At the GGA-PBEsol level, CrSO6 [P4mm] shows a formation energy of -1.06 eV per atom.

According to MACE-MPA-0 (machine-learned potential), Cu2MgHfO4 [P-3m1] has a formation energy of -1.94 eV per atom.